PrPtH5 [Pmc21]
functional: r2SCAN meta-GGA
remark: 4f moments left out
net magnetic moment μ: 0.00 μB/atom

CdThF6 [C2/m]
functional: r2SCAN meta-GGA
net magnetic moment μ: 0.00 μB/atom

BaCu2F7 [Imma]
functional: r2SCAN meta-GGA
net magnetic moment μ: 0.01 μB/atom

B3 beryllium sulphide
functional: DFT (PBE)
net magnetic moment μ: 0.00 μB/atom

rhombohedral LaNiO3
functional: r2SCAN meta-GGA
net magnetic moment μ: 0.20 μB/atom

KVB2O6 [Cm]
functional: r2SCAN meta-GGA
net magnetic moment μ: 0.00 μB/atom

LuFe4P2 [P42/mnm]
functional: r2SCAN meta-GGA
net magnetic moment μ: 1.45 μB/atom

RbAu3Sn2 [C2/c]
functional: r2SCAN meta-GGA
net magnetic moment μ: 0.00 μB/atom

Mn2Co4InSb [P4/mmm]
functional: r2SCAN meta-GGA
net magnetic moment μ: 1.31 μB/atom

Yb2Al3Sn3 [Cmmm]
functional: r2SCAN meta-GGA
net magnetic moment μ: 0.00 μB/atom

CePt2Sn2 [P4/nmm]
functional: r2SCAN meta-GGA
remark: the magnetic order is undecided
net magnetic moment μ: 0.00 μB/atom

Mg2AgTl [Cmcm]
functional: r2SCAN meta-GGA
net magnetic moment μ: 0.00 μB/atom

Li6AsSeI [P63mc]
functional: r2SCAN meta-GGA
net magnetic moment μ: 0.00 μB/atom

BaGeS3 [P21/c]
functional: r2SCAN+rVV10
net magnetic moment μ: 0.00 μB/atom

Y3PdAl5 [P-62m]
functional: r2SCAN meta-GGA
net magnetic moment μ: 0.00 μB/atom

Ba2SbH [R-3m]
functional: DFT (PBE)
net magnetic moment μ: 0.00 μB/atom

ScZrAs [I4/mmm]
functional: r2SCAN meta-GGA
net magnetic moment μ: 0.00 μB/atom

AlAsO4 [I-4]
functional: r2SCAN0
net magnetic moment μ: 0.00 μB/atom

Nb2NS [P63/mmc]
functional: r2SCAN+rVV10
net magnetic moment μ: 0.00 μB/atom

Li2MoO4 [I-4]
functional: r2SCAN meta-GGA
net magnetic moment μ: 0.00 μB/atom

CsGaI4 (cesium tetraiodogallate) [F-43m]
functional: r2SCAN+rVV10
net magnetic moment μ: 0.00 μB/atom

YbIBr [P3m1]
functional: r2SCAN+rVV10
net magnetic moment μ: 0.00 μB/atom

KTl3Cl4 [Im-3m]
functional: r2SCAN+rVV10
net magnetic moment μ: 0.00 μB/atom

Rb3Ni2Br7 [I4/mmm]
functional: r2SCAN meta-GGA
net magnetic moment μ: 0.00 μB/atom

BaThO3 (barium thorium oxide) [R3c]
functional: r2SCAN meta-GGA
net magnetic moment μ: 0.00 μB/atom

YPdAs [P-62m]
functional: r2SCAN meta-GGA
net magnetic moment μ: 0.00 μB/atom

KTl2AlF6 [Fm-3m]
functional: r2SCAN meta-GGA
net magnetic moment μ: 0.00 μB/atom

LiAsSe2 [Cc]
functional: r2SCAN+rVV10
net magnetic moment μ: 0.00 μB/atom

ArCrI3 [P63/mmc]
functional: DFT (PBE)
net magnetic moment μ: 0.00 μB/atom

Ba3U4O13 [I4/mmm]
functional: r2SCAN meta-GGA
net magnetic moment μ: 0.00 μB/atom

Ba3TiS5 [P63/mcm]
functional: r2SCAN+rVV10
net magnetic moment μ: 0.01 μB/atom

SrZn2Ge2 [I4/mmm]
functional: r2SCAN meta-GGA
net magnetic moment μ: 0.00 μB/atom